{"compound": "the gas-phase dissociative electron attachment e⁻ + TaCl(OEt) → TaCl + OEt⁻", "method": "PBE0-D3(BJ)//ωB97X-D3(BJ)", "remark": "not checked against measurements; a ground state's spin is unsure", "minimum energy thermochemically required for the reaction at 0 K [eV]": 3.89}
{"compound": "gas-phase dissociative ionization e⁻ + WF6(NMe3) → WF5(NMe3)⁺ + F + 2 e⁻", "method": "r2SCAN-D4//ωB97X-D3(BJ)", "remark": "not checked against measurements", "minimum energy thermochemically required for the reaction at 0 K [eV]": 11.65}